First-principles data

r2SCAN meta-GGA predicts that BaCdSe2O6 in No. 62 has an effective mass of electrons of 2.20 m0.
r2SCAN meta-GGA gives Al2Ag5F12 in No. 12 an effective mass of electrons of 9.20 m0.